Simulation summary

Formula & Method & Remark & per-path rate constant for hopping in the lowest-barrier direction at 25 °C [s⁻¹] & per-path rate constant for hopping in the lowest-barrier direction at 100 °C [s⁻¹] & per-path rate constant for hopping in the lowest-barrier direction at 250 °C [s⁻¹] & per-path rate constant for hopping in the lowest-barrier direction at 400 °C [s⁻¹] \\
\hline
Cu monomer on W(110) & transition-state theory on PBEsol with r2SCAN+rVV10's prefactor & the same calculation in r2SCAN+rVV10 missed its lab check on barriers & 2.3e+06 & 3e+07 & 5.5e+08 & 2.8e+09 \\
single Co adatom on one layer of pseudomorphic Ir on Ru(0001) & transition-state theory on PBEsol with r2SCAN+rVV10's prefactor & not checked against measurements; the added element's arrangement is assumed & 1.9e+07 & 2e+08 & 2.9e+09 & 1.3e+10 \\
single ruthenium adatom on the (111) surface of copper with quarter-monolayer sulfur coverage & transition-state theory on r2SCAN+rVV10 & not checked against measurements; functionals disagree on its spin; the added element's arrangement is assumed; the prefactor is assumed, and may be tenfold off & 180 & 29000 & 1.1e+07 & 3e+08 \\